crystal, symmetry, theory, result
Hf3NiPdAuAl3, P-6, r²SCAN, mean Bader effective charge QB of Hf 1.65 e; mean Bader effective charge QB of Ni -3.26 e; mean Bader effective charge QB of Pd -2.61 e; mean Bader effective charge QB of Au -2.78 e; mean Bader effective charge QB of Al 1.23 e
RhAl4, C2/c, r²SCAN, mean Bader effective charge QB of Rh -4.75 e; mean Bader effective charge QB of Al 1.19 e
AgGe4Te5, I4/mmm, r2SCAN+rVV10, mean Bader effective charge QB of Ag 0.20 e; mean Bader effective charge QB of Ge 0.41 e; mean Bader effective charge QB of Te -0.37 e
CuUI6, C2, r2SCAN+U+rVV10, mean Bader effective charge QB of Cu 0.38 e; mean Bader effective charge QB of U 1.96 e; mean Bader effective charge QB of I -0.39 e